Na2SrCeCl8 [P2/m]; r2SCAN+rVV10; m*_h (7° off [101]) 1.3 m_0; m*_h (6° off [10−1]) 18 m_0